DFT results

According to r2SCAN, orthorhombic TiNiRuZn [Pmmm] has a shear modulus of 85.1 GPa, a Young's modulus of 223 GPa, a Poisson ratio of 0.31, a density of 8.72 g/cm³, a hydrostatic bulk modulus of 198 GPa and a universal anisotropy index of 0.77.
At the r2SCAN level, CuPtO2 [Pmna] shows a shear modulus of 48.7 GPa, a Young's modulus of 134 GPa, a Poisson ratio of 0.38, a density of 10.2 g/cm³, a hydrostatic bulk modulus of 175 GPa and a universal anisotropy index of 1.3.
At the r2SCAN level, tetragonal Ti$_3$Ag$_4$ [I4/mmm] shows a shear modulus of 49.4 GPa, a Young's modulus of 131 GPa, a Poisson ratio of 0.33, a density of 8.08 g/cm³, a hydrostatic bulk modulus of 125 GPa and a universal anisotropy index of 2.9.
At the r²SCAN+rVV10 level, monoclinic NiAsTe$_4$ [P2/m] shows a shear modulus of 12.9 GPa, a Young's modulus of 34.8 GPa, a Poisson ratio of 0.35, a density of 6.85 g/cm³, a hydrostatic bulk modulus of 33.8 GPa and a universal anisotropy index of 0.84.